Computed values

the reaction SiH2N(C(CH3)(NCH(CH3)2))(CH(CH3)2)* → SiHN(C(CH3)(NCH(CH3)2))(CH(CH3)2)* + H* on Co/Si-terminated CoSi(100) | r²SCAN+rVV10//rev-vdW-DF2 (remark: the same calculation in rev-vdW-DF2 missed its lab check; the slab's lower magnetic state isn't used) | barrier height from the adsorbed reactant to the transition state: 0.14 eV